Computed values

gaseous GeBr2I⁺ (cation of: dibromoiodogermyl radical) was studied in ωB97M-V//ωB97X-D3(BJ), where its ground-state spin multiplicity equals 1.